reaction NH* → H* + N* on Al/Ni-terminated NiAl(110) precovered with 7.5 Al(CH3) per nm², slab area 0.94 × 10⁻¹⁴ cm² per cell by harmonic transition-state theory on rev-vdW-DF2 (remark: this method missed its lab check on clean surfaces' barriers; the barrier may be too high, as the path starts above the reactants' lowest state; the surface itself rearranges; the layer rearranges into a higher form than its reference, and a lower one may exist) => log10 of the backward rate constant in s⁻¹ (300 °C, per site at unit coverages) -4.4
α-aluminum oxide (R-3c), C–F complex (C_{O}–F_{O}), charge -3, C1 symmetry, atom: the defect's C, with 5 Al as neighbours by r2SCAN meta-GGA => single-atom (Einstein) wavenumber (stiffest axis, with all other atoms held) 935 cm-1, single-atom (Einstein) wavenumber (middle axis, with all other atoms held) 813 cm-1, single-atom (Einstein) wavenumber (softest axis, with all other atoms held) 628 cm-1
a-InGaZnO (In:Ga:Zn = 2:1:1), H atom (neighbours In at 1.77 Å (which has 5 O); nearest O at 2.47 and 2.50 Å) at an O vacancy with one H 2.6 Å away (charge -1; as H on metal; the missing O was bonded to 3 In; the metals nearest to the vacant site are In at 1.7 Å, In at 1.8 Å, In at 2.3 Å, In at 3.1 Å and Ga at 3.4 Å) by r2SCAN meta-GGA (remark: such values missed their lab check, which had only other elements; a learned potential made the glass; it may ionize in a larger cell; metals trap two of the electrons, and in HSE06 such forms are almost never as stable as charge +1) => quadrupole coupling C_Q of ²H 0.050 MHz, field-gradient asymmetry η 0.16
cubic gallium(III) arsenide, As–vacancy complex (As_{Ga}–V_{Ga}), charge -2, spin 1/2, about Cs symmetry, nucleus: As with 4 As at 2.50 to 2.58 Å, part of the defect, 2.58 Å from the atom with the most spin by HSE06 hybrid DFT (remark: the isotropic part lacks core polarization; in a test radical the isotropic part was over 25% off the all-electron value) => isotropic ⁷⁵As hyperfine coupling a 2534 MHz, axial ⁷⁵As hyperfine coupling b (A∥ = a + 2b) 16.8 MHz
combined attack of HF and H3O⁺ on an In(OH)F(H2O)-NHIn(OH)2(H2O) cluster representing InN with In–N bond rupture in aqueous medium, 3 additional explicit water molecules, 1 M preassociated etchant, incoming ligand binds to the metal first by ωB97M-V/C-PCM//B3LYP-D4 (remark: this method missed its lab check; includes the metal's uptake of water; the metal may hold too few waters; forms with a further bridge, which can be much lower, were left out) => Gibbs energy of the reactant complex relative to the separated reactants (25 °C) -141.1 kJ/mol, Gibbs energy of the second transition state relative to the separated reactants (In-O forms, In-N breaks and H transfer, 25 °C) -92.2 kJ/mol, Gibbs energy of the product complex relative to the separated reactants (25 °C) -195.5 kJ/mol
amorphous In-Zn mixed oxide with a molar In-to-Zn ratio of 1:1, Zn atom (bonded to 4 O; 3.90 Å from the defect) at an O vacancy (charge +2; the missing O was bonded to 4 In; nearest metals In at 1.7 Å, In at 2.5 Å, In at 2.7 Å, In at 2.7 Å and Zn at 3.5 Å) by HSE06 on r2SCAN geometries (remark: such values missed their lab check; a learned potential made the glass; the structure isn't a minimum in HSE06) => quadrupole coupling C_Q of ⁶⁷Zn 23.6 MHz
baddeleyite-type hafnia, Si–Ti complex (Si_{Hf}–Ti_{Hf}), q = -1, point group C1 by HSE06 at r2SCAN's lattice => mean distance from Si to 3 O neighbours (for the defect's Si) 1.646 Å
gaseous Ru(CO)2(tBu-dad), name: dicarbonyl(1,4-di-tert-butyl-1,4-diazabutadiene)ruthenium by binary-encounter-Bethe (BEB) theory on Hartree-Fock orbitals with an ωB97M-V threshold (remark: not checked against measurements; a ground state's spin is unsure) => electron-impact ionization rate coefficient (Maxwellian electrons, kT = 2 eV) 1.4e-15 m³/s, electron-impact ionization rate coefficient (Maxwellian electrons, kT = 3 eV) 8e-15 m³/s, electron-impact ionization rate coefficient (Maxwellian electrons, kT = 5 eV) 4.7e-14 m³/s, electron-impact ionization rate coefficient (Maxwellian electrons, kT = 10 eV) 2.5e-13 m³/s